- ordered In0.5Ga0.5P0.5As0.5 (R3m), neutral vacant Ga site (site 4 of 4), 48-atom supercell, elemental reference states: r²SCAN formation energy 3.93 eV
- Sr3YPt8 (Cm), neutral Pt vacancy (site 1 of 4), 36-atom cell, from the pure elements: PET-OMat-S (machine-learned potential) formation energy 2.06 eV
- Zr4InGe (zirconium indium germanide) (P4/mcc), neutral vacant Ge site, 24-atom supercell, elemental reference states: PET-MAD-S 1.6 (machine-learned potential) formation energy 3.09 eV
- Pb3SnS4 (lead tin sulfide) (P21/m), neutral vacant Sn site, 32-atom supercell, elemental reference states: PET-OMat-S (machine-learned potential) formation energy 1.42 eV